DFT results

Calculations on ordered Cd0.25Hg0.25Zn0.5Se in Cm (uniaxial [100] strain of -2%) with HSE06 yield a first-shell Cd bond distance (max.) of 2.640 Å and a strain averaged over the two transverse directions of 0.655 %.

With PBEsol, we obtain for LiIO3 in P63 (-0.8% biaxial strain in the (0001) plane) (remark: without LO-TO splitting) a highest-frequency Γ mode without LO–TO splitting of 779 1/cm. As measured, unstrained LiIO3 (P63) has a highest zone-centre phonon of 848 cm⁻¹ (single crystal, E1 polar mode, Raman).